[PBEsol] Pt₂HfSi (space group P2₁/m): mean distance from the Hf site to its 8 nearest neighbours = 2.833 Å
[PBE+D3(BJ)] HfS₃ (space group P2₁/m): mean distance from the Hf site to its 8 nearest neighbours = 2.606 Å